Computed values

hexagonal Ba3CrS5 in P6_3/mcm, hexagonal; DFT (r2SCAN); ρ 4.61 g/cm3; decomposition energy ΔEd (compound minus competing phases) 74 meV per atom; cohesive energy of the solid 4.55 eV per atom; N(EF) 0.07 per eV per atom
monoclinic FeScAlCrTe6 in P2_1/m, monoclinic; r2SCAN+rVV10; ρ 5.20 g/cm3; decomposition energy ΔEd (compound minus competing phases) 41 meV per atom; cohesive energy of the solid 3.76 eV per atom
W4MnSi2 in I4/mcm; DFT (r2SCAN); ρ 14.18 g/cm3; cohesive energy of the solid 6.43 eV per atom; N(EF) 0.541 per eV per atom
orthorhombic Mg3MoN4 in Pmmn, orthorhombic; DFT (r2SCAN); ρ 4.63 g/cm3; cohesive energy of the solid 4.46 eV per atom; N(EF) 0.062 per eV per atom
tetragonal VMnH4 in P4/mmm, tetragonal; DFT (r2SCAN); ρ 4.52 g/cm3; decomposition energy ΔEd (compound minus competing phases) -7 meV per atom; cohesive energy of the solid 3.04 eV per atom; N(EF) 0.19 per eV per atom
CaIr5Si3 in Pnma; DFT (r2SCAN); ρ 13.22 g/cm3; decomposition energy ΔEd (compound minus competing phases) 6 meV per atom; cohesive energy of the solid 6.56 eV per atom; N(EF) 0.25 per eV per atom
monoclinic TiCoNi2Sb4 in P2/m, monoclinic; r2SCAN+rVV10; ρ 8.15 g/cm3; cohesive energy of the solid 4.11 eV per atom; N(EF) 0.446 per eV per atom
trigonal Ga2TiO2 in P-3m1, trigonal; DFT (r2SCAN); ρ 4.39 g/cm3; decomposition energy ΔEd (compound minus competing phases) 237 meV per atom; cohesive energy of the solid 4.97 eV per atom; N(EF) 0.42 per eV per atom
W2MoN5 in Cm; DFT (r2SCAN); ρ 11.05 g/cm3; cohesive energy of the solid 6.13 eV per atom
rhombohedral InGa5N4 in R3m, rhombohedral; DFT (r2SCAN); ρ 6.37 g/cm3; decomposition energy ΔEd (compound minus competing phases) 128 meV per atom; cohesive energy of the solid 3.97 eV per atom; N(EF) 0.18 per eV per atom
triclinic Ag3ZrNbS5 in P1, triclinic; r2SCAN+rVV10; ρ 5.40 g/cm3; decomposition energy ΔEd (compound minus competing phases) 34 meV per atom; cohesive energy of the solid 4.69 eV per atom; N(EF) 0.17 per eV per atom
tetragonal FeRh2Al3 in P4/mmm, tetragonal; DFT (r2SCAN); ρ 7.32 g/cm3; decomposition energy ΔEd (compound minus competing phases) 22 meV per atom; cohesive energy of the solid 5.22 eV per atom; N(EF) 0.33 per eV per atom
C3HBN in P-3m1; r2SCAN+rVV10; ρ 2.31 g/cm3; decomposition energy ΔEd (compound minus competing phases) 30 meV per atom; cohesive energy of the solid 6.59 eV per atom; N(EF) 0.02 per eV per atom
hexagonal Fe2AlC in P6_3/mmc, hexagonal; DFT (r2SCAN); ρ 5.95 g/cm3; decomposition energy ΔEd (compound minus competing phases) 211 meV per atom; cohesive energy of the solid 5.09 eV per atom; N(EF) 0.31 per eV per atom
cubic Fe3Pd4Al8 in Pm-3m, cubic; DFT (r2SCAN); ρ 6.38 g/cm3; decomposition energy ΔEd (compound minus competing phases) 30 meV per atom; cohesive energy of the solid 4.53 eV per atom; N(EF) 0.29 per eV per atom
trigonal CaZnHf2N4 in P-3m1, trigonal; DFT (r2SCAN); ρ 8.05 g/cm3; decomposition energy ΔEd (compound minus competing phases) 52 meV per atom; cohesive energy of the solid 5.87 eV per atom
orthorhombic NH4CrCl3 in Pnma, orthorhombic; r2SCAN+rVV10; ρ 2.46 g/cm3; decomposition energy ΔEd (compound minus competing phases) -10 meV per atom; cohesive energy of the solid 3.39 eV per atom
monoclinic Cu2AuO3 in C2, monoclinic; DFT (r2SCAN); ρ 9.32 g/cm3; cohesive energy of the solid 3.81 eV per atom; N(EF) 0.58 per eV per atom
monoclinic YRh(BO3)2 in C2/c, monoclinic; DFT (r2SCAN); ρ 5.33 g/cm3; decomposition energy ΔEd (compound minus competing phases) 47 meV per atom; cohesive energy of the solid 6.42 eV per atom
orthorhombic LaCuSi in Pmma, orthorhombic, spin-restricted; DFT (r2SCAN); ρ 5.93 g/cm3; cohesive energy of the solid 4.69 eV per atom; N(EF) 0.531 per eV per atom
hexagonal Y4Sc5Zr2Rh9B16 in P6/mmm, hexagonal; DFT-PBEsol; ρ 6.93 g/cm3; decomposition energy ΔEd (compound minus competing phases) 40 meV per atom; N(EF) 0.41 per eV per atom
orthorhombic HfTiN in Cmmm, orthorhombic; DFT (r2SCAN); ρ 9.64 g/cm3; decomposition energy ΔEd (compound minus competing phases) 19 meV per atom; cohesive energy of the solid 6.67 eV per atom; N(EF) 0.42 per eV per atom
orthorhombic LaSi in Cmcm, orthorhombic, spin-restricted; DFT (r2SCAN); ρ 5.36 g/cm3; cohesive energy of the solid 5.09 eV per atom; N(EF) 0.798 per eV per atom [measured: LaSi (Pnma): density = 5.43 g/cm³ (X-ray)]
orthorhombic BaCuScTe3 in Cmcm, orthorhombic; r2SCAN+rVV10; ρ 6.00 g/cm3; decomposition energy ΔEd (compound minus competing phases) -28 meV per atom; cohesive energy of the solid 4.38 eV per atom
monoclinic Sc2GaTiO5 in C2/m, monoclinic; r2SCAN+U; ρ 4.00 g/cm3; decomposition energy ΔEd (compound minus competing phases) 63 meV per atom; N(EF) 0.04 per eV per atom
FePdSbO5 in P21; r2SCAN+U+rVV10; ρ 6.66 g/cm3; decomposition energy ΔEd (compound minus competing phases) 41 meV per atom
monoclinic FePdSnGeS4 in Pc, monoclinic; r2SCAN+rVV10; ρ 5.62 g/cm3; decomposition energy ΔEd (compound minus competing phases) 76 meV per atom; cohesive energy of the solid 4.11 eV per atom
monoclinic YRuVO6 in Pc, monoclinic; DFT (r2SCAN); ρ 5.09 g/cm3; decomposition energy ΔEd (compound minus competing phases) 63 meV per atom; cohesive energy of the solid 6.10 eV per atom; N(EF) 0.11 per eV per atom
monoclinic Cu2ZnAs2 in C2, monoclinic; r2SCAN+rVV10; ρ 6.26 g/cm3; decomposition energy ΔEd (compound minus competing phases) 55 meV per atom; cohesive energy of the solid 3.28 eV per atom; N(EF) 0.16 per eV per atom
monoclinic Sn2(PO4)F in P2_1/c, monoclinic; r2SCAN+rVV10; ρ 4.83 g/cm3; decomposition energy ΔEd (compound minus competing phases) -6 meV per atom; cohesive energy of the solid 4.96 eV per atom
orthorhombic BaAu3GaS4 in Pbca, orthorhombic; DFT (r2SCAN); ρ 6.57 g/cm3; decomposition energy ΔEd (compound minus competing phases) 6 meV per atom; cohesive energy of the solid 3.88 eV per atom
hexagonal SnRu2Se4 in P6_3/mmc, hexagonal; r2SCAN+rVV10; ρ 7.34 g/cm3; decomposition energy ΔEd (compound minus competing phases) 328 meV per atom; cohesive energy of the solid 4.13 eV per atom; N(EF) 0.44 per eV per atom